Simulation summary

Ni13Pt2 [P-1], interstitial Ne
functional: DFT (r2SCAN)
excess volume of the cell with one added Ne atom over the pristine cell: 9.9 Å3
Ne-induced change in net cell magnetic moment (one atom added): 0.29 Bohr magnetons